Compound; Symmetry; System; Method; Ionisation energy [eV]
ordered InP0.5Sb0.5 (110) surface; I-42d, No. 122; 4.4 Å thick; hybrid DFT (HSE06); 5.47
ordered In0.5Al0.5N (100) surface; Pna2_1, No. 33; 8.6 Å thick; DFT (r2SCAN); 5.42